DFT results

Formula  Symmetry  System  Theory  Remark  Result
In-Ga-Zn oxide (amorphous, 2:3:1 metal atomic ratio)  -  Ga atom (with a share of the trapped electrons; neighbours O at 1.86, 1.87 and 1.93 Å; nearest metal Ga at 2.47 Å; 1.64 Å from the defect) at an O vacancy holding one H (charge -1; as H on metal; the missing O was bonded to 1 In, 2 Ga and 1 Zn; nearest metals Ga at 1.6 Å, Ga at 1.8 Å, Zn at 2.5 Å, In at 2.8 Å and Ga at 3.3 Å)  r2SCAN ΔSCF  not checked against measurements; a learned potential made the glass; metals trap two of the electrons, and in HSE06 such forms are almost never as stable as charge +1; without the cell's charged background, about 0.2 eV higher per unit of positive charge  core-level Ga 2p binding-energy shift (relative to its element's mean in the defect-free film) -0.21 eV
wurtzite-phase Al₀.₈₆Sc₀.₁₄N (0001) layer between two grounded Nb-terminated NbN (111) contacts  -  8 cation layers, ordered alloy whose minority cations form zigzag chains, rocksalt NbN pseudomorphic to the film, single ferroelectric domain, abrupt junctions  PBEsol on r2SCAN+rVV10 geometries  the same calculation in HSE06 missed its lab check  electron barrier (interface that the polarization points away from) 0.90 eV; electron barrier (interface that the polarization points toward) 1.80 eV; hole barrier (interface that the polarization points away from) 2.56 eV; hole barrier (interface that the polarization points toward) 1.65 eV
SiO₂/4H-SiC structure (polar faces) after nitridation  -  Si atom (bonded to 2 O at 1.64 to 1.66 Å, 1 C at 2.00 Å and 1 Si at 2.53 Å; 1.4 Å from the defect's centre; 1.3 Å into the amorphous SiO2 from the interface at the C face (000-1) of 4H-SiC) at an O vacancy (charge 0; 1.5 Å into the amorphous SiO2 from the interface at the C face (000-1) of 4H-SiC) in a stack  PBEsol ΔSCF on HSE06 geometries  atoms' shifts narrowly missed their lab check; one small model of the interface; the frozen core made Si's shifts 12% too large in test molecules  core-level Si 2p binding-energy shift (relative to the same atom without the defect) -0.64 eV; initial-state part of the Si 2p shift (relative to the same atom without the defect) -0.13 eV; final-state (screening) part of the Si 2p shift (relative to the same atom without the defect) -0.51 eV
iridium(IV) oxide  P4₂/mnm, No. 136  Pd in solid solution, Δμi ≤ 0 and vacancy E_f ≥ 0 as the only bounds on the rich limits, no limits from other compounds  r2SCAN  not checked against measurements  equilibrium activation energy of diffusion as an interstitial, from its most stable site (Ir-rich) 3.95 eV; equilibrium activation energy of diffusion as an interstitial, from its most stable site (O-rich) 6.81 eV